Calculations on HfGeZrTiO₈ (P2, #3) with MACE-MPA-0 (machine-learned potential) (remark: doubtful: the cell and its end members may not have kept one structure) yield an energy of mixing from Hf2ZrTiO8 and Ge2ZrTiO8 in the P2 structure of 6.691 meV/atom.